Simulation summary

When the reaction HCl(g) → HCl(surface, split or whole) on (101̄0) face of β-Si₃N₄, initially adsorbate-free, following HCl uptake of 0.8 molecules/nm² (1.32 nm² supercell) is calculated with (RPA+rSE)@PBEsol//r²SCAN+rVV10 (remark: not checked against measurements; a rebuilt layer, which a real surface needn't reach), the mean energy change of the reaction on going from zero to this coverage is -3.98 eV. When the reaction 1/2 I2(g) → I(surface) on clean RuAl(110) surface after uptake of 4.0 I atoms/nm² (1.00 nm² supercell) is calculated with r²SCAN+rVV10 (remark: this method missed its lab check; r2SCAN+rVV10's magnetism here may be an artefact), the mean energy change of the reaction on going from zero to this coverage is -2.37 eV and the ΔE_r averaged over the coverage interval starting at 1.0 nm⁻² and ending at this coverage is -2.39 eV. When the reaction Br(g) → Br(surface) on Br/Au(100) with 8.9 Br atoms nm⁻² adsorbed on the originally clean surface (1.34 nm² supercell) is calculated with RPBE//r²SCAN+rVV10 (remark: r2SCAN+rVV10 missed its lab check; a rebuilt layer, which a real surface needn't reach), the mean energy change of the reaction on going from zero to this coverage is -1.58 eV. When the reaction H(g) → H(surface) on H/NiSi(010) (coverage 21.3 atoms nm⁻², clean starting surface, Pnma cell with b shortest) (1.13 nm² supercell) is calculated with RPBE//r²SCAN+rVV10 (remark: not checked against measurements; a rebuilt layer, which a real surface needn't reach; the starting surface has a lower form), the mean energy change of the reaction on going from zero to this coverage is -2.32 eV. When the reaction H(surface) + 1/2 I2(g) → I(surface) + 1/2 H2(g) on H-terminated Si(111) surface, one H atop each top Si atom, after I substitution of 2.6 H nm⁻² (1.15 nm² supercell) is calculated with HSE06//r²SCAN+rVV10 (remark: r2SCAN+rVV10 missed its lab check on metals), the mean energy change of the reaction on going from zero to this coverage is -0.82 eV. We ran rev-vdW-DF2//r²SCAN+rVV10 on the reaction H(g) → H(surface) on initially bare W(110), after adsorbing 3.5 H per nm² (0.85 nm² cell) (remark: r2SCAN+rVV10 missed its lab check) and found that its mean energy change of the reaction on going from zero to this coverage is -3.17 eV. When the reaction HF(g) → HF(surface, split or whole) on OH-terminated a-InGaZnO₄ with 6.9 HF/nm² adsorbed (rearranged structure) (1.16 nm² supercell) is calculated with RPBE//r²SCAN+rVV10 (remark: not checked against measurements; a rebuilt layer, which a real surface needn't reach; one patch of a glass that a learned potential made), the mean energy change of the reaction on going from zero to this coverage is -0.72 eV and the ΔE_r averaged over the coverage interval starting at 5.2 nm⁻² and ending at this coverage is -0.66 eV. We ran HSE06//r²SCAN+rVV10 on the reaction 1/2 H2(g) → H(surface) on H-adsorbed Ge(100) (θ = 9.4 H/nm², clean starting surface: p(2×2), buckled dimers) (1.28 nm² supercell) (remark: r2SCAN+rVV10 missed its lab check on metals; a rebuilt layer, which a real surface needn't reach) and found that its mean energy change of the reaction on going from zero to this coverage is -0.42 eV and its ΔE_r averaged over the coverage interval starting at 7.8 nm⁻² and ending at this coverage is 0.02 eV. When the reaction HF(g) → HF(surface, split or whole) on rearranged m-HfO₂(001) slab with HF adsorbed on the bare surface at an areal density of 11.4 nm⁻² (1.05 nm² supercell) is calculated with RPA@PBEsol//r²SCAN+rVV10 (remark: not checked against measurements; a rebuilt layer, which a real surface needn't reach), the mean energy change of the reaction on going from zero to this coverage is -1.61 eV. We ran r²SCAN+rVV10 on the reaction NH2(surface) + HF(g) → F(surface) + NH3(g) on AlN(10-10), with one NH2 on each top Al and one H on each top N, after replacing 6.5 NH2 per nm² by F (0.93 nm² supercell) (remark: not checked against measurements) and found that its mean energy change of the reaction on going from zero to this coverage is -1.24 eV and its ΔE_r averaged over the coverage interval starting at 4.3 nm⁻² and ending at this coverage is -1.01 eV. When the reaction 1/2 H2(g) → H(surface) on rearranged form of bare C54-TiSi2(001), after adsorbing 11.5 H per nm² (1.57 nm² cell) is calculated with RPBE//r²SCAN+rVV10 (remark: not checked against measurements; a rebuilt layer, which a real surface needn't reach), the mean energy change of the reaction on going from zero to this coverage is -0.01 eV and the ΔE_r averaged over the coverage interval starting at 7.7 nm⁻² and ending at this coverage is 0.05 eV. We ran rev-vdW-DF2//r²SCAN+rVV10 on the reaction HCl(g) → Cl(surface) + 1/2 H2(g) on Cl/Pd(110) with 14.0 Cl atoms nm⁻² adsorbed on the originally clean surface (0.86 nm² supercell) (remark: r2SCAN+rVV10 missed its lab check; a rebuilt layer, which a real surface needn't reach; its electronic state is in doubt; r2SCAN+rVV10's magnetism here may be an artefact) and found that its mean energy change of the reaction on going from zero to this coverage is -0.44 eV.